DFT results

O2(ads) → 2 O(ads) on the Ru(10-15) surface with a preadsorbed Me-amd coverage of 2.4 nm⁻², 1.69 nm² cell, Me-amd: N,N'-dimethylacetamidinate / r²SCAN+rVV10//rev-vdW-DF2 (remark: the same calculation in rev-vdW-DF2 missed its lab check on clean surfaces' barriers; any barrier to entering the layer is left out) / energy of the transition state relative to the gas-phase reactant -2.48 eV